DFT results

Q: What does r²SCAN give for Na2SnGeTe4 in Fmm2?
A: The ΔEf is -0.47 eV per atom.

Q: What does LDA give for NbRuAl2 in P4/mmm?
A: The ΔEf is -0.47 eV per atom.

Task: estimate the HSE06 result for W4GaGeC2 in #187 (remark: doubtful: it includes the strain energy of another functional's geometry).
Answer: ΔEf 0.14 eV per atom

Q: What does PBEsol give for Ag4Zn2Si2Se3S5 in P1?
A: The isotropic shear modulus μ (Hill approximation) is 20.52 GPa, the E_Hill is 55.83 GPa, the ω_max(Γ) of the simulation cell is 497.5 cm^-1, the Ag2ZnSiS4–Ag2ZnSiSe4 mixing energy (Pc endmembers as reference) is 0.174 meV per atom, the Poisson's ratio νH in the Hill approximation is 0.360 and the polycrystalline longitudinal sound velocity is 4.366 km/s.